{"compound": "Hg6 S3 Se2 Te1", "space_group": "No. 160", "method": "PBEsol", "E_f [eV/atom]": -0.2}
{"compound": "Mn1 Pd1 Te1", "space_group": "No. 160", "method": "OFR2", "remark": "doubtful: it includes the strain energy of another functional's geometry", "E_f [eV/atom]": -0.3}